Task: estimate the DFT-r2SCAN result for the (10-10) surface of Rb2LiCrBr6 in P-3m1 (12.6 Å film).
Answer: E_vac − E_CBM 3.8 eV

Q: What does DFT-PBEsol give for the (010) surface of Cd5S3Se2 in Imm2 (10.5 Å film)?
A: The E_vac − E_CBM is 4.4 eV.